Compound & Symmetry & Functional & Result \\
\hline
Ba₂CrPuO₆ & Fm3̄m & r2SCAN+U & m_e* (DOS) 37 m0; electron effective density of states (Nc) at 300 K 5.6e+21 cm^-3; spacing of the two lowest conduction bands in the spin channel of the CBM 0.56 eV; E_CBM(opposite spin) − E_CBM 0.33 eV; hole effective mass m_h* 2.5 m0; m_h* (DOS) 7.2 m0 \\
Ni₂FeSbO₆ & R3 & r2SCAN+U & m_e* (DOS) 25 m0; electron effective density of states (Nc) at 300 K 3.1e+21 cm^-3; spacing of the two lowest conduction bands in the spin channel of the CBM 0.06 eV; hole effective mass m_h* 6.8 m0; m_h* (DOS) 13 m0; N_v at 300 K 1.2e+21 cm^-3 \\
Ce₂ZrS₅ & Pnma & r2SCAN meta-GGA & m_e* (DOS) 0.84 m0; electron effective density of states (Nc) at 300 K 1.9e+19 cm^-3; spacing of the two lowest conduction bands in the spin channel of the CBM 0.12 eV; E_CBM(opposite spin) − E_CBM 0.22 eV; hole effective mass m_h* 8.6 m0; m_h* (DOS) 4.5 m0 \\
Ba₂LuO₃Br & P4/nmm & r2SCAN meta-GGA & m_e* (DOS) 0.83 m0; electron effective density of states (Nc) at 300 K 1.9e+19 cm^-3; energy offset of the second conduction band from the first 0.60 eV; hole effective mass m_h* 1.9 m0; m_h* (DOS) 4.8 m0; N_v at 300 K 2.7e+20 cm^-3 \\
Fr₂LiCeCl₆ & Fm3̄m & r2SCAN+U & m_e* (DOS) 22 m0; electron effective density of states (Nc) at 300 K 2.7e+21 cm^-3; spacing of the two lowest conduction bands in the spin channel of the CBM 0.00 eV; E_CBM(opposite spin) − E_CBM 0.86 eV; m_h* (DOS) 25 m0; N_v at 300 K 3.1e+21 cm^-3 \\
ScOF & P21/c & r2SCAN meta-GGA & m_e* (DOS) 13 m0; electron effective density of states (Nc) at 300 K 1.1e+21 cm^-3; energy offset of the second conduction band from the first 0.00 eV; hole effective mass m_h* 3.1 m0; m_h* (DOS) 10 m0; N_v at 300 K 8.4e+20 cm^-3 \\
Rb5Nb2S4Br9 & Immm & r2SCAN+rVV10 & m_e* (DOS) 7.4 m0; electron effective density of states (Nc) at 300 K 5e+20 cm^-3; energy offset of the second conduction band from the first 0.09 eV; hole effective mass m_h* 3.0 m0; m_h* (DOS) 7.1 m0; N_v at 300 K 4.8e+20 cm^-3 \\
SrZr(PO₄)₂ & P3̄m1 & r2SCAN meta-GGA & m_e* (DOS) 0.93 m0; electron effective density of states (Nc) at 300 K 2.3e+19 cm^-3; energy offset of the second conduction band from the first 0.52 eV; hole effective mass m_h* 7.5 m0; m_h* (DOS) 7.3 m0; N_v at 300 K 5e+20 cm^-3 \\
zirconium disulfide & P6₃mc & r2SCAN+rVV10 & m_e* (DOS) 3.9 m0; electron effective density of states (Nc) at 300 K 2e+20 cm^-3; energy offset of the second conduction band from the first 0.00 eV; hole effective mass m_h* 0.89 m0; m_h* (DOS) 3.1 m0; N_v at 300 K 1.4e+20 cm^-3 \\
Na₂GaCrO₄ & P2/m & r2SCAN+U & m_e* (DOS) 2.0 m0; electron effective density of states (Nc) at 300 K 7.1e+19 cm^-3; spacing of the two lowest conduction bands in the spin channel of the CBM 0.40 eV; hole effective mass m_h* 5.5 m0; m_h* (DOS) 13 m0; N_v at 300 K 1.2e+21 cm^-3 \\
Li2ScBr5 & Cm & r2SCAN+rVV10 & m_e* (DOS) 7.5 m0; electron effective density of states (Nc) at 300 K 5.1e+20 cm^-3; energy offset of the second conduction band from the first 0.05 eV; hole effective mass m_h* 4.2 m0; m_h* (DOS) 5.8 m0; N_v at 300 K 3.5e+20 cm^-3 \\
Cs₄CdNi₃F₁₂ & R3̄m & r2SCAN+U & m_e* (DOS) 7.2 m0; electron effective density of states (Nc) at 300 K 4.8e+20 cm^-3; spacing of the two lowest conduction bands in the spin channel of the CBM 0.03 eV; m_h* (DOS) 20 m0; N_v at 300 K 2.2e+21 cm^-3; E(VB) − E(VB−1) in the spin channel of the valence-band maximum 0.00 eV \\
Cs₂In₃Cl₅ & C2/m & r2SCAN+rVV10 & m_e* (DOS) 2.1 m0; electron effective density of states (Nc) at 300 K 7.6e+19 cm^-3; energy offset of the second conduction band from the first 1.36 eV; hole effective mass m_h* 2.0 m0; m_h* (DOS) 3.8 m0; N_v at 300 K 1.9e+20 cm^-3 \\
Ba2OSe & I-42d & r2SCAN+rVV10 & m_e* (DOS) 0.32 m0; electron effective density of states (Nc) at 300 K 4.6e+18 cm^-3; energy offset of the second conduction band from the first 0.64 eV; hole effective mass m_h* 2.6 m0; m_h* (DOS) 8.8 m0; N_v at 300 K 6.5e+20 cm^-3 \\
C₃₀H₁₄F₁₀ & P1̄ & r2SCAN+rVV10 & m_e* (DOS) 1.7 m0; electron effective density of states (Nc) at 300 K 5.4e+19 cm^-3; energy offset of the second conduction band from the first 0.80 eV; hole effective mass m_h* 0.62 m0; m_h* (DOS) 2.0 m0; N_v at 300 K 7.1e+19 cm^-3 \\
Cu3VSe2S2 & Cmm2 & r2SCAN meta-GGA & m_e* (DOS) 3.6 m0; electron effective density of states (Nc) at 300 K 1.7e+20 cm^-3; energy offset of the second conduction band from the first 0.08 eV; hole effective mass m_h* 0.83 m0; m_h* (DOS) 1.1 m0; N_v at 300 K 2.9e+19 cm^-3 \\
BiTiRuO₆ & P312 & r2SCAN meta-GGA & m_e* (DOS) 3.6 m0; electron effective density of states (Nc) at 300 K 1.7e+20 cm^-3; spacing of the two lowest conduction bands in the spin channel of the CBM 0.12 eV; hole effective mass m_h* 0.63 m0; m_h* (DOS) 0.60 m0; N_v at 300 K 1.2e+19 cm^-3 \\
CsPuSnF6 & P1 & r2SCAN meta-GGA & m_e* (DOS) 14 m0; electron effective density of states (Nc) at 300 K 1.4e+21 cm^-3; spacing of the two lowest conduction bands in the spin channel of the CBM 0.17 eV; E_CBM(opposite spin) − E_CBM 1.22 eV; m_h* (DOS) 24 m0; N_v at 300 K 2.9e+21 cm^-3 \\
gadolinium dichloride & R3m & r2SCAN+rVV10 & m_e* (DOS) 5.5 m0; electron effective density of states (Nc) at 300 K 3.3e+20 cm^-3; spacing of the two lowest conduction bands in the spin channel of the CBM 0.14 eV; E_CBM(opposite spin) − E_CBM 0.77 eV; hole effective mass m_h* 0.63 m0; m_h* (DOS) 0.40 m0 \\
C22H18CuN10O14S4 & P-1 & r2SCAN+rVV10 & m_e* (DOS) 10 m0; electron effective density of states (Nc) at 300 K 8.4e+20 cm^-3; spacing of the two lowest conduction bands in the spin channel of the CBM 0.22 eV; E_CBM(opposite spin) − E_CBM 0.24 eV; hole effective mass m_h* 22 m0; m_h* (DOS) 10 m0 \\
BaSc₂(P₂O₇)₂ & P1̄ & r2SCAN meta-GGA & m_e* (DOS) 11 m0; electron effective density of states (Nc) at 300 K 8.9e+20 cm^-3; energy offset of the second conduction band from the first 0.00 eV; hole effective mass m_h* 7.8 m0; m_h* (DOS) 9.9 m0; N_v at 300 K 7.8e+20 cm^-3 \\
AgScSe2 & Cm & r2SCAN meta-GGA & m_e* (DOS) 1.6 m0; electron effective density of states (Nc) at 300 K 5.3e+19 cm^-3; energy offset of the second conduction band from the first 0.00 eV; hole effective mass m_h* 0.50 m0; m_h* (DOS) 1.0 m0; N_v at 300 K 2.6e+19 cm^-3 \\
Na₄US₅ & I4/m & r2SCAN meta-GGA & m_e* (DOS) 36 m0; electron effective density of states (Nc) at 300 K 5.4e+21 cm^-3; energy offset of the second conduction band from the first 0.09 eV; hole effective mass m_h* 5.8 m0; m_h* (DOS) 9.0 m0; N_v at 300 K 6.8e+20 cm^-3 \\
BaYSi₄N₇ & P6₃mc & r2SCAN meta-GGA & m_e* (DOS) 0.50 m0; electron effective density of states (Nc) at 300 K 8.9e+18 cm^-3; energy offset of the second conduction band from the first 0.11 eV; hole effective mass m_h* 2.0 m0; m_h* (DOS) 5.3 m0; N_v at 300 K 3.1e+20 cm^-3 \\